CuAlCr4S8 (F-43m) was studied in r2SCAN and HSE06, where its band center of the strongest IR absorption equals 428 cm⁻¹, its infrared intensity IIR of the strongest IR-active phonon equals 1975 km/mol, its total integrated IR intensity equals 4189 km/mol and its highest LO frequency of the IR-active modes equals 452 cm⁻¹.
Ga7AlP8 (F-43m) was studied in DFT-r2SCAN, where its band center of the strongest IR absorption equals 357 cm⁻¹, its infrared intensity IIR of the strongest IR-active phonon equals 3313 km/mol, its total integrated IR intensity equals 5427 km/mol and its highest LO frequency of the IR-active modes equals 448 cm⁻¹.
Cs2PbO3 (Cmcm) was studied in DFT-r2SCAN, where its band center of the strongest IR absorption equals 364 cm⁻¹, its infrared intensity IIR of the strongest IR-active phonon equals 794 km/mol, its total integrated IR intensity equals 2727 km/mol and its highest LO frequency of the IR-active modes equals 602 cm⁻¹.
LaCu3S3 (P-31m) was studied in DFT-r2SCAN, where its band center of the strongest IR absorption equals 207 cm⁻¹, its infrared intensity IIR of the strongest IR-active phonon equals 665 km/mol, its total integrated IR intensity equals 1967 km/mol and its highest LO frequency of the IR-active modes equals 303 cm⁻¹.
Within r2SCAN+U and HSE06, manganese(III) phosphate (MnPO4) (C2/c) is found to have a band center of the strongest IR absorption of 923 cm⁻¹, an infrared intensity IIR of the strongest IR-active phonon of 1694 km/mol, a total integrated IR intensity of 6167 km/mol and a highest LO frequency of the IR-active modes of 1192 cm⁻¹.
YBiOSe2 (P4/nmm) was studied in r2SCAN+rVV10 and r2SCAN, where its band center of the strongest IR absorption equals 342 cm⁻¹, its infrared intensity IIR of the strongest IR-active phonon equals 1337 km/mol, its total integrated IR intensity equals 4607 km/mol and its highest LO frequency of the IR-active modes equals 550 cm⁻¹.
Within r2SCAN+U and HSE06, AgNiIrF6 (P-31c) is found to have a band center of the strongest IR absorption of 468 cm⁻¹, an infrared intensity IIR of the strongest IR-active phonon of 646 km/mol, a total integrated IR intensity of 1619 km/mol and a highest LO frequency of the IR-active modes of 538 cm⁻¹.
potassium lanthanum hexacyanoferrate(II) (KLaFe(CN)6) (P-31c) was studied in DFT-r2SCAN, where its band center of the strongest IR absorption equals 2065 cm⁻¹, its infrared intensity IIR of the strongest IR-active phonon equals 5267 km/mol, its total integrated IR intensity equals 10840 km/mol and its highest LO frequency of the IR-active modes equals 2110 cm⁻¹.
Sr6CdZr(BO3)6 (R-3) was studied in DFT-r2SCAN, where its band center of the strongest IR absorption equals 1158 cm⁻¹, its infrared intensity IIR of the strongest IR-active phonon equals 7517 km/mol, its total integrated IR intensity equals 25718 km/mol and its highest LO frequency of the IR-active modes equals 1373 cm⁻¹.
Within DFT-r2SCAN, LiAlSe2 (Pna21) is found to have a band center of the strongest IR absorption of 334 cm⁻¹, an infrared intensity IIR of the strongest IR-active phonon of 282 km/mol, a total integrated IR intensity of 1391 km/mol and a highest LO frequency of the IR-active modes of 421 cm⁻¹.
Na2Ta4O11 (R-3c) was studied in DFT-r2SCAN, where its band center of the strongest IR absorption equals 319 cm⁻¹, its infrared intensity IIR of the strongest IR-active phonon equals 3708 km/mol, its total integrated IR intensity equals 26579 km/mol and its highest LO frequency of the IR-active modes equals 897 cm⁻¹.
Within DFT-r2SCAN, Rb2PbO3 (Cmc21) is found to have a band center of the strongest IR absorption of 367 cm⁻¹, an infrared intensity IIR of the strongest IR-active phonon of 766 km/mol, a total integrated IR intensity of 2451 km/mol and a highest LO frequency of the IR-active modes of 615 cm⁻¹.
Within r2SCAN+rVV10 and r2SCAN, Cs6InAs3 (P21/m) is found to have a band center of the strongest IR absorption of 212 cm⁻¹, an infrared intensity IIR of the strongest IR-active phonon of 268 km/mol, a total integrated IR intensity of 1287 km/mol and a highest LO frequency of the IR-active modes of 224 cm⁻¹.
18H-silicon carbide was studied in DFT-r2SCAN, where its band center of the strongest IR absorption equals 801 cm⁻¹, its infrared intensity IIR of the strongest IR-active phonon equals 1497 km/mol, its total integrated IR intensity equals 2591 km/mol and its highest LO frequency of the IR-active modes equals 978 cm⁻¹. As measured, SiC (β, F-43m) has a zone-centre LO phonon of 976 cm⁻¹.
Within DFT-r2SCAN, K3SbO3 (P213) is found to have a band center of the strongest IR absorption of 613 cm⁻¹, an infrared intensity IIR of the strongest IR-active phonon of 934 km/mol, a total integrated IR intensity of 2272 km/mol and a highest LO frequency of the IR-active modes of 683 cm⁻¹.
Within DFT-r2SCAN, Sr5Ca3Si4 (Pm) is found to have a band center of the strongest IR absorption of 200 cm⁻¹, an infrared intensity IIR of the strongest IR-active phonon of 1211 km/mol, a total integrated IR intensity of 7854 km/mol and a highest LO frequency of the IR-active modes of 271 cm⁻¹.